Formula  Space group  Case  Functional  Remark  Ionization potential (IP) [eV]  measured
Sb2Te3  -  freestanding sheet, -2% in-plane biaxial strain  HSE03  -  4.99  -
In2AlAs3  Imm2  (010) facet, 6.3 Å thick film  PBEsol  -  5.00  -
Pb3SSeTe  P3m1  (11-20) surface, 8.7 Å film  r2SCAN  -  4.90  -
cubic K2SiF6  Fm-3m  (110) facet, 11.4 Å thick film  HSE06@PBE  -  10.11  -
galena (PbS)  Fm-3m  (001) facet, 15.0 Å thick film  PBE  -  4.40  PbS (Fm-3m): ionisation energy 5 eV (photoemission threshold)
β-Si3N4  -  (0001) facet, 4.4 Å thick film  HSE06  -  6.63  -
Ga2NP  P3m1  (11-20) surface, 3.5 Å film  r2SCAN  -  5.71  -
Sn3Se2Te  P-3m1  (11-20) facet, 8.7 Å thick film  revTPSS  -  4.55  -
3R-MoSe2  -  freestanding sheet, 2-layer stack  HSE06@PBE  doubtful  5.25  -
ε-InSe  P-6m2  sheet, 1 layer  PBE+D3(BJ)  -  6.00  -
K2MgH2F2  I4/mmm  (001) surface, 19.9 Å film  HSE06@PBE  -  5.15  -
Ga2AlSb3  P3m1  (11-20) facet, 8.8 Å thick film  LDA  -  4.72  -
PbSO3  P21/m  (010) surface, 8.1 Å film  PBE  -  6.07  -
CuAgBr2  R3m  (11-20) facet, 8.1 Å thick film  PBE+D3(BJ)  -  5.28  -
GaNO4  I-4  (100) facet, 9.1 Å thick film  HSE06@PBE  -  9.17  -
Bi2TeSe2  C2/m  sheet, 1 layer  PBE+D4  -  5.55  -
baddeleyite (ZrO2)  -  (001) facet, 7.8 Å thick film  PBEsol  -  7.17  -
Ge3Si  P6_3mc  (10-10) facet, 10.2 Å film with H-terminated surfaces  LDA  -  4.52  -
RbBa2PCl2  P-6m2  (11-20) facet, 8.9 Å thick film  PBEsol  -  2.77  -
Al4GeO8  C2/m  (001) facet, 15.2 Å thick film  r2SCAN  -  6.92  -
GeSc2Te4  I-4m2  (100) facet, 8.9 Å thick film  PBE  -  4.76  -
InGaAl3As5  R3m  (11-20) facet, 4.1 Å thick film  PBE  -  5.43  -
ZnSiCS  R3m  (11-20) facet, 8.2 Å thick film  PBE+D3(BJ)  -  4.73  -
Ca2SbCl  P3m1  (11-20) surface, 9.2 Å film  PBEsol  -  4.09  -